Calculated properties

intermediate in the aqueous cleavage of the B-O bond of B(OH)2-OSi(OH)3 (a cluster model of borosilicate glass) by HF2⁻, 2 further explicit waters, etchant at 1 mol/L, associative path; at this point: adduct / ωB97M-V/SMD//B3LYP-D4 / Wiberg index of the scissile B–O bond to the leaving group 0.80 / intrinsic atomic orbital (IAO) charge on the B center 0.95 e / IAO atomic charge on the departing O atom -0.92 e / new-bond B–F Wiberg index 0.69
first intermediate in the aqueous cleavage of the B-O bond of B(OH)2-OSi(OH)3 (a cluster model of borosilicate glass) by H3PO4, 4 further explicit waters, etchant at 1 mol/L, associative path; at this point: adduct / ωB97M-V/SMD//B3LYP-D4 / Wiberg index of the scissile B–O bond to the leaving group 0.81 / intrinsic atomic orbital (IAO) charge on the B center 0.87 e / IAO atomic charge on the departing O atom -0.90 e